Simulation summary

Co2Pd in P-3m1, Zn substituting for Co, 12.5% Zn
functional: GGA-PBE
N(E) within ~0.4 eV of E$_F$: 1.155 states/eV per atom
spin polarisation near the Fermi level: -66.64 %
net μ$_{spin}$ per cell: 12.92 μ_B
maximum site-projected spin moment: 1.783 μ_B

titanium nickel silicide (TiNiSi$_2$) in P4/mmm, No. 123
functional: DFT-LDA
N(E) within ~0.4 eV of E$_F$: 0.497 states/eV per atom

1T-TiSe2 in P-3m1, neutral Se vacancy, under -3.6% of biaxial strain in the (0001) plane, 27-atom cell
functional: GFN1-xTB (tight binding)
remark: doubtful: it relaxed to a cell whose proportions differ from the given one's by over 8%
N(E) within ~0.4 eV of E$_F$: 0.835 states/eV per atom

Co3Ru in P63/mmc, Pd substituting for Ru, 1 in 6
functional: GGA-PBEsol
N(E) within ~0.4 eV of E$_F$: 1.436 states/eV per atom
spin polarisation near the Fermi level: 7.69 %
net μ$_{spin}$ per cell: 19.83 μ_B
maximum site-projected spin moment: 1.169 μ_B

titanium vanadium tantalum carbide (Ti$_2$VTa$_2$C$_5$) in R-3m, No. 166, lead atom occupying a tantalum lattice site, doped with 25% lead
functional: GGA-PBEsol
N(E) within ~0.4 eV of E$_F$: 0.311 states/eV per atom

intermetallic LiPt$_2$ in Fd-3m, No. 227
functional: LDA (VWN)
remark: doubtful
N(E) within ~0.4 eV of E$_F$: 0.397 states/eV per atom

In$_3$GaAs$_2$Sb$_2$ in Pm, No. 6, tin atom occupying an antimony lattice site (4-fold site), doped with 12.5% tin
functional: PBE+D3(BJ)
N(E) within ~0.4 eV of E$_F$: 0.391 states/eV per atom

intermetallic ThCoSn in P-62m, No. 189
functional: r2SCAN+SOC
N(E) within ~0.4 eV of E$_F$: 0.467 states/eV per atom

yttrium germanide (Y$_4$Ge$_3$) in I-43d, No. 220, arsenic atom occupying a germanium lattice site, doped with 8.33% arsenic
functional: DFT-LDA
N(E) within ~0.4 eV of E$_F$: 0.511 states/eV per atom

tin germanide (SnGe$_2$) in P3m1, No. 156, indium atom occupying a germanium lattice site (next to 4 Ge), 1 out of 16
functional: GGA-PBE
N(E) within ~0.4 eV of E$_F$: 0.145 states/eV per atom

B27 TiSi
functional: GGA-PBE
N(E) within ~0.4 eV of E$_F$: 0.384 states/eV per atom

Ba$_2$Ag$_2$CS in P-6m2, No. 187
functional: GGA-PBE
N(E) within ~0.4 eV of E$_F$: 0.201 states/eV per atom

ordered NiGe$_{0.25}$Si$_{0.75}$ in R3, No. 146, antimony atom occupying a germanium lattice site, 1 out of 4
functional: r²SCAN
N(E) within ~0.4 eV of E$_F$: 0.383 states/eV per atom

intermetallic TaCu in R-3m, No. 166
functional: GGA-PBE
N(E) within ~0.4 eV of E$_F$: 0.749 states/eV per atom

lithium silicide (Li$_{15}$Si$_4$) in I-43d, No. 220, neutral vacant silicon site, 38 atoms/cell
functional: GGA-PBEsol
remark: doubtful
N(E) within ~0.4 eV of E$_F$: 0.193 states/eV per atom

intermetallic Co$_2$NiCu in Pmm2, No. 25
functional: GGA-PBE
N(E) within ~0.4 eV of E$_F$: 1.113 states/eV per atom
spin polarisation near the Fermi level: -68.58 %
maximum site-projected spin moment: 1.638 μ_B